AlCl3 on Rh(100) by rev-vdW-DF2 -> ΔZPVE on adsorption 0.01 eV, sum of net atomic Bader charges over the adsorbate 0.17 e, adsorbate-induced work function change, one adsorbate per 1.16 nm² 0.34 eV, highest harmonic wavenumber of the adsorbate 511 1/cm
Al(C2H5)Cl2 on the θ-CuAl2(101) surface terminated by Al and Cu by rev-vdW-DF2 -> ΔZPVE on adsorption 0 eV, sum of net atomic Bader charges over the adsorbate -0.31 e, adsorbate-induced work function change, one adsorbate per 1.41 nm² -0.02 eV, highest harmonic wavenumber of the adsorbate 2981 1/cm
cyclo[CH(SiH3)CHCHCHCH] ring on Si-terminated ZrSi2(021) with lattice constants c < a < b by rev-vdW-DF2 -> ΔZPVE on adsorption 0 eV, sum of net atomic Bader charges over the adsorbate -1.14 e, adsorbate-induced work function change, one adsorbate per 0.92 nm² -0.69 eV, highest harmonic wavenumber of the adsorbate 3031 1/cm
Al(C2H5)2Cp adsorbed on Al-terminated D023-ZrAl3(110) by rev-vdW-DF2 (remark: some starts fell apart, so it may be short-lived) -> ΔZPVE on adsorption -0.02 eV, sum of net atomic Bader charges over the adsorbate -0.91 e, adsorbate-induced work function change, one adsorbate per 2.45 nm² -0.36 eV, highest harmonic wavenumber of the adsorbate 3150 1/cm
cyclo[CH2CH2CH2CH2CH2] adsorbed on Al-terminated Ni2Al3(10-11) by rev-vdW-DF2 -> ΔZPVE on adsorption -0.01 eV, sum of net atomic Bader charges over the adsorbate -0.10 e, adsorbate-induced work function change, one adsorbate per 1.21 nm² -0.23 eV, highest harmonic wavenumber of the adsorbate 2995 1/cm
adsorbed Mo(CO)6 on Si-terminated Mo5Si3(110) by rev-vdW-DF2 -> ΔZPVE on adsorption 0.02 eV, sum of net atomic Bader charges over the adsorbate -0.07 e, adsorbate-induced work function change, one adsorbate per 1.68 nm² -0.01 eV, highest harmonic wavenumber of the adsorbate 2098 1/cm
Mo(CH2CHCH2)Cp(CO)2 adsorbed on Mo(111) by rev-vdW-DF2 (remark: some starts fell apart, so it may be short-lived) -> ΔZPVE on adsorption -0.18 eV, adsorbate-induced work function change, one adsorbate per 1.55 nm² -0.45 eV
SiFI3 adsorbed on Co/Si-terminated CoSi2(110) by rev-vdW-DF2 -> ΔZPVE on adsorption 0.01 eV, sum of net atomic Bader charges over the adsorbate 0.11 e, adsorbate-induced work function change, one adsorbate per 1.21 nm² -0.50 eV, highest harmonic wavenumber of the adsorbate 848 1/cm
SiCl3CH3 on the Mo/Si-terminated (110) surface of tetragonal MoSi2 by rev-vdW-DF2 -> ΔZPVE on adsorption -0.01 eV, sum of net atomic Bader charges over the adsorbate -0.87 e, adsorbate-induced work function change, one adsorbate per 1.25 nm² 0.03 eV, highest harmonic wavenumber of the adsorbate 3041 1/cm